[LC-ωPBE] Ga4P3Sb [Amm2]: theoretical minimum vertical band gap = 5.437 eV
[mTASK] ScGa2AlN4 [P-42m], -1.6% biaxial strain in the (100) plane: theoretical minimum vertical band gap = 4.066 eV
[BEEF-vdW] monoclinic Al2Sr3As3P [No. 5], ε = +2.4% along [100], all other strain components zero: theoretical minimum vertical band gap = 1.354 eV
[GW (G0W0 from PBEsol)] rhombohedral AlCd3ScO6 [No. 160], under 12 GPa pressure: theoretical minimum vertical band gap = 1.875 eV
[r2SCAN+D4] 15R-ZnS [No. 160], +3% biaxial strain parallel to (0001) (remark: doubtful: a label or description may not fit the structure that was computed): theoretical minimum vertical band gap = 2.562 eV; vs observed: unstrained ZnS (sphalerite, F-43m): band gap = 3.6 eV
[DFT-HSE06] CaSnAs2 [I-42d]: theoretical minimum vertical band gap = 1.447 eV, hole effective mass (harmonic mean over directions) = 0.344 m0
[HSE06+D3(BJ)] rhombohedral Pt3SeS5 [No. 146] (remark: doubtful: it relaxed to a cell whose proportions differ from the given one's by over 8%): theoretical minimum vertical band gap = 1.306 eV
[DD-RSH-CAM] trigonal Sn2TiO6 [No. 162]: theoretical minimum vertical band gap = 5.454 eV
[r2SCANh] orthorhombic TaBa2RbO5 [No. 71], +1.6% biaxial strain parallel to (010): theoretical minimum vertical band gap = 4.427 eV
[DFT-HSE06] K2Mg3GeP4 [C222]: theoretical minimum vertical band gap = 2.071 eV
[DFT-HSE06] rhombohedral RhLaF6 [No. 148]: theoretical minimum vertical band gap = 4.519 eV
[HSE06+D3(BJ)] rhombohedral Te2As2S [No. 166], under 1 GPa pressure: theoretical minimum vertical band gap = 0.811 eV